Simulation summary

HfSi4Ti3 (Pm), Ge_Si center (site 4 of 4), Ge doping level: 12.5%; GGA-PBE; DOS within ~0.4 eV of EF: 0.403 states/eV per atom
CdZnTe2 (P3m1), (11-20) surface, 9.0 Å film; GGA-PBE; CBM depth below vacuum: 3.67 eV
BaCl2F2Sr (Imma), (1 1 0) surface, thickness t = 8.6 Å; GGA-PBE; mean nearest-neighbour distance: 2.658 Å; film thickness (nucleus to nucleus): 6.641 Å; minimum atomic pair distance r_min: 2.398 Å
ZB AsGa, (1 1 0) surface, thickness t = 8.1 Å; DFT-LDA; valence band maximum below the vacuum level: 5.12 eV [experiment: ionisation energy = 5.56 eV (single crystal, (110) face, cleaved surface, photoelectric yield)]